ScGeTe3 in #11, ultrathin sheet, 1L / DFT-LDA / E_vac − EF 5.5 eV
Cr2HfVN4 in #160 / SOGGA / total magnetic moment per atom 0.7 μ_B/atom